Calculated properties

Compound & Case & Method & Transition-state Bader charge of the reacting N atom [e] & Transition-state Bader charge of the reacting H atom [e] \\
\hline
otherwise H-terminated diamond (110) surface & reaction NH3(g) → NH2* + H* (dissociative adsorption) at two bonded surface atoms (bare C and bare C), 1.07 nm² surface cell & r2SCAN+rVV10 & -1.01 & 0.43 \\